First-principles data

Calculations on the loss of one H atom from adsorbed CH2CHCCH2 to the Rh(211) surface, leaving CH2CHCCH* and H* with rev-vdW-DF2 (remark: this method missed its lab check) yield a forward activation barrier from the adsorbed reactant of 0.35 eV.
Calculations on the reaction Ru(EtCp)2* → Ru(EtCp)* + (EtCp)* on Ru(0001) precovered with 3.8 NH per nm² (A = 1.59 nm²) with r²SCAN+rVV10//rev-vdW-DF2 (remark: the same calculation in rev-vdW-DF2 missed its lab check on clean surfaces' barriers; a lower path, on which other bonds change too, may exist; the path may rise further; only an estimate, as no saddle converged) yield a forward activation barrier from the adsorbed reactant of 2.07 eV and a saddle-point energy with respect to the gaseous reactant of 0.76 eV.
With r²SCAN+rVV10//rev-vdW-DF2, we obtain for the splitting of surface-bound Al(N(CH3)2)I into adsorbed Al(N(CH3)2) and one iodine adatom on an Al3Ta(110) slab terminated by aluminum (remark: the same calculation in rev-vdW-DF2 missed its lab check) a forward activation barrier from the adsorbed reactant of 0.84 eV.
Calculations on the loss of one H atom from adsorbed COH to the Mo(111) surface, leaving CO* and H* with r²SCAN+rVV10//rev-vdW-DF2 (remark: the same calculation in rev-vdW-DF2 missed its lab check) yield a forward activation barrier from the adsorbed reactant of 0.42 eV.
With r²SCAN+rVV10//rev-vdW-DF2, we obtain for the reaction CH3C* → CH2C* + H* on Ni-terminated δ-Ni2Si(100) (axes b < a < c) (remark: the same calculation in rev-vdW-DF2 missed its lab check) a forward activation barrier from the adsorbed reactant of 0.46 eV.
Calculations on splitting of chemisorbed N(CH3)2 into adsorbed CH3NCH2 and a hydrogen adatom on Si-terminated NbSi2(10-12) with rev-vdW-DF2 (remark: this method missed its lab check) yield a forward activation barrier from the adsorbed reactant of 1.36 eV.
Calculations on the loss of one H atom from adsorbed BH2OH to the W(110) surface, leaving BHOH* and H* with rev-vdW-DF2 (remark: this method missed its lab check) yield a forward activation barrier from the adsorbed reactant of 0.34 eV and a saddle-point energy with respect to the gaseous reactant of -2.01 eV.
With RPBE//rev-vdW-DF2, we obtain for the reaction dmap* → CH3N(CH3)CH2C(CH3)O* + H* on Ni/Si-terminated NiSi(111) (dmap: 1-dimethylamino-2-propoxide) a forward activation barrier from the adsorbed reactant of 1.61 eV.
Calculations on the elementary step SiClN(C(CH3)(NCH3))(CH3)* → Cl* + SiN(C(CH3)(NCH3))(CH3)* over Si-terminated RhSi(011) (structure type MnP, b < a < c setting) with r²SCAN+rVV10//rev-vdW-DF2 (remark: the same calculation in rev-vdW-DF2 missed its lab check; the saddle has no imaginary mode on a rigid slab) yield a forward activation barrier from the adsorbed reactant of 0.33 eV.
Calculations on the loss of one H atom from adsorbed HCHO to the Ir(111) surface, leaving HCO* and H* with r²SCAN+rVV10//rev-vdW-DF2 (remark: the same calculation in rev-vdW-DF2 missed its lab check; the saddle is mainly another motion than the bond's breaking) yield a forward activation barrier from the adsorbed reactant of 0.21 eV and a saddle-point energy with respect to the gaseous reactant of -1.12 eV.
Calculations on CHCHCHC* dissociation to CHCHC* + CH* on RuAl(100)-Al with r²SCAN+rVV10//rev-vdW-DF2 (remark: the same calculation in rev-vdW-DF2 missed its lab check) yield a forward activation barrier from the adsorbed reactant of 1.41 eV.
With r²SCAN+rVV10//rev-vdW-DF2, we obtain for the dissociation of SiClN(C(CH3)(NCH(CH3)2))(CH(CH3)2)* into SiN(C(CH3)(NCH(CH3)2))(CH(CH3)2)* and Cl* on Co/Si-terminated CoSi(100) (remark: the same calculation in rev-vdW-DF2 missed its lab check; the slab's lower magnetic state isn't used) a forward activation barrier from the adsorbed reactant of 0.39 eV.
With r²SCAN+rVV10//rev-vdW-DF2, we obtain for the reaction CH2C(CH2)NH2* → CH2C(CH2)NH* + H* on Si-terminated CoSi2(111) (remark: the same calculation in rev-vdW-DF2 missed its lab check) a forward activation barrier from the adsorbed reactant of 0.95 eV.
Calculations on dissociation of adsorbed SiH2OC(CH3)(CHC(CH3)(O)) into adsorbed SiHOC(CH3)(CHC(CH3)(O)) and an adsorbed H atom on the (111) surface of Cu with RPBE//rev-vdW-DF2 yield a forward activation barrier from the adsorbed reactant of 0.31 eV.
With RPBE//rev-vdW-DF2, we obtain for the reaction Ta(N(CH3)2)4N* → Ta(N(CH3)2)4* + N* on N-terminated ε-TaN(10-11) (remark: the saddle has no imaginary mode on a rigid slab; the barrier may be too low, as DFT didn't follow the whole path) a forward activation barrier from the adsorbed reactant of 1.23 eV.
Calculations on scission of Al(CH3)ClF* into Al(CH3)Cl* and F* on γ-TiAl(110) terminated by Al with rev-vdW-DF2 (remark: this method missed its lab check) yield a forward activation barrier from the adsorbed reactant of 0.57 eV and a saddle-point energy with respect to the gaseous reactant of -1.23 eV.